At the r2SCAN meta-GGA level, a Ga atom (bonded to 4 O; 2.38 Å from the defect) at an O vacancy with one H 2.4 Å away (charge -1; as H on metal; the missing O was bonded to 4 Ga; the metals nearest to the vacant site are Ga at 1.2 Å, Ga at 1.5 Å, Ga at 3.2 Å, Ga at 3.4 Å and Ga at 3.4 Å) in amorphous Ga2O3 (remark: such values missed their lab check; a learned potential made the glass; metals trap two of the electrons) shows a ⁷¹Ga quadrupolar coupling constant C_Q of 18.5 MHz and an asymmetry parameter of the nuclear quadrupole interaction of 0.89. At the HSE06 on r2SCAN geometries level, a Ga atom (neighbours O at 1.85, 1.87 and 1.87 Å; H at 1.58 Å; nearest metal Ga at 2.88 Å; 1.58 Å from the defect) at interstitial H (charge -1; as H on metal; nearest metals Ga at 1.6 Å, In at 2.3 Å, In at 2.9 Å, In at 3.5 Å and In at 3.6 Å) in amorphous In-Ga oxide (In:Ga = 2:1) (remark: such values missed their lab check; a learned potential made the glass; usually not the lowest form at this charge; includes a lasting rearrangement of the glass) shows a ⁷¹Ga quadrupolar coupling constant C_Q of -23.1 MHz and an asymmetry parameter of the nuclear quadrupole interaction of 0.52.